{"formula": "*CH3CH2C(O)CHCCHC + *O → *CH3CHC(O)CHCCHC + *OH on Ru(0001)", "xc": "rev-vdW-DF2", "remark": "not checked against measurements", "reaction energy with each species adsorbed separately [eV]": 0.46}
{"formula": "PF3_ads → PF2_ads + F_ads on silicon-terminated NiSi2(111)", "xc": "RPBE//rev-vdW-DF2", "remark": "not checked against measurements", "reaction energy with each species adsorbed separately [eV]": -0.94}
{"formula": "model SiOCH: methylated a-SiO2, 2.8 Si-CH3 nm⁻², 1.4 OH nm⁻²", "case": "reaction O-H* + TaCl5 → O-TaCl4* + HCl, 1.45 nm² cell", "xc": "rev-vdW-DF2//r2SCAN+rVV10", "remark": "not checked against measurements; one patch of a glass that a learned potential made; the slab may have a lower form", "E(adsorbed products) − E(separated reactants) [eV]": -0.47, "reaction energy between isolated reactants and isolated products [eV]": -0.32, "byproduct desorption energy, E_des [eV]": 0.15}
{"formula": "the reaction CH3N(CH3)CHC* → N(CH3)2* + CHC* on Al/Ni-terminated NiAl(110)", "xc": "r2SCAN+rVV10//rev-vdW-DF2", "remark": "not checked against measurements", "reaction energy with each species adsorbed separately [eV]": 0.52}
{"formula": "bare Cu(111)", "case": "reaction [C2H3O2]* + Ru(dmbd)(CO)3 → [C2H3O2]Ru(dmbd)(CO)2* + CO (Ru(dmbd)(CO)3 = tricarbonyl(2,3-dimethylbutadiene)ruthenium) at a full inhibitor layer of acetic acid (bound by AcOH → C2H3O2* + ½ H2; 6.7 per nm²), 1.48 nm² cell", "xc": "r2SCAN+rVV10", "remark": "not checked against measurements", "E(adsorbed products) − E(separated reactants) [eV]": 1.11, "reaction energy between isolated reactants and isolated products [eV]": 1.25}
{"formula": "surface reaction CH3NC(CH3)NCH2_ads → CH3NC(CH3)NCH_ads + H_ads on single-crystal Ir(111)", "xc": "RPBE//rev-vdW-DF2", "remark": "not checked against measurements", "reaction energy with each species adsorbed separately [eV]": 0.16}
{"formula": "reaction Ni(EtCp)* + H* → Ni* + EtCpH* on Ni-terminated δ-Ni2Si(100) (axes b < a < c)", "case": "EtCpH: 1-ethylcyclopentadiene", "xc": "rev-vdW-DF2", "remark": "this method puts whole depositions too far uphill", "reaction energy with each species adsorbed separately [eV]": 0.11}
{"formula": "amorphous Al2O3", "case": "reaction Al-O + H2 → Al-H + H-O of one molecule with one Al-O bond, at one 1.78 Å bond picked as typical, with the attacked Al bonded to 5 O, and the leaving O to 3 Al at angles of 129° and 136° to the bond", "xc": "rev-vdW-DF2 on r2SCAN+rVV10 geometries", "remark": "the same calculation in r2SCAN+rVV10 missed its lab check on reaction energies; a learned potential made the glass; other bonds change too; the search is unsure in glasses with a metal; the attacked bond doesn't fully break", "E(product) − E(empty glass) − E(free molecule) [eV]": 1.82}
{"formula": "the reaction NH3* + Br* → NH2* + HBr* on Si-terminated TaSi2(10-12)", "xc": "r2SCAN+rVV10//rev-vdW-DF2", "remark": "not checked against measurements", "reaction energy with each species adsorbed separately [eV]": 0.93}
{"formula": "reaction cyclo[CCHCHCHCH]* → cyclo[CCCHCHCH]* + H* on Al-terminated γ-TiAl(110)", "xc": "rev-vdW-DF2", "remark": "not checked against measurements", "reaction energy with each species adsorbed separately [eV]": -1.07}
{"formula": "BPSG (Si28B6P4O75 model, Si:B:P = 14:3:2)", "case": "reaction P-O + H2 → P-H + H-O of one molecule with one P-O bond, at one 1.57 Å bond picked as typical, with the attacked P bonded to 4 O, and the leaving O to 1 P and 1 Si at an angle of 128° to the bond", "xc": "r2SCAN on r2SCAN+rVV10 geometries", "remark": "the same calculation in r2SCAN+rVV10 missed its lab check on reaction energies; the glass is a bond-switching model", "E(product) − E(empty glass) − E(free molecule) [eV]": 0.60}
{"formula": "surface reaction AlH2_ads → AlH_ads + H_ads on single-crystal Pt(111)", "xc": "optB88-vdW//rev-vdW-DF2", "remark": "this method puts whole depositions too far uphill; a bond is so stretched that an adsorbate may be little more than its pieces", "reaction energy with each species adsorbed separately [eV]": -0.55}
{"formula": "surface reaction SiHF_ads → SiH_ads + F_ads on single-crystal Mo(111)", "xc": "r2SCAN+rVV10//rev-vdW-DF2", "remark": "not checked against measurements", "reaction energy with each species adsorbed separately [eV]": -0.30}
{"formula": "dissociation of adsorbed SiI2OC(CH3)(CHC(CH3)(O)) into adsorbed SiIOC(CH3)(CHC(CH3)(O)) and an adsorbed I atom on the Co/Si-terminated (100) surface of CoSi", "xc": "rev-vdW-DF2", "remark": "not checked against measurements; an adsorbate has partly split; close to its periodic image, so may depend on the cell's size", "reaction energy with each species adsorbed separately [eV]": -0.40}
{"formula": "Si0.5Ge0.5(100)-(2×1) slab with every dimer atom bonded to a single F", "case": "etch step F(g) → F (on its neighbour Si), with none of the surface's bonds parted (the first reaction of F• near the Ge-Si back bond of (*Si)2(*SiF)GeF), at a site where one Si atom starts bonded to Si at 2.35, Ge at 2.39, Ge at 2.40, Ge at 2.40 Å, 1.22 nm² cell", "xc": "r2SCAN+rVV10", "remark": "not checked against measurements; its electronic state is in doubt; one random arrangement of the alloy", "energy of reaction, separated reactants to product [eV]": -3.61}
{"formula": "surface reaction CH3CO_ads → CH3C_ads + O_ads on single-crystal Rh(211)", "xc": "optB88-vdW//rev-vdW-DF2", "remark": "not checked against measurements", "reaction energy with each species adsorbed separately [eV]": -0.14}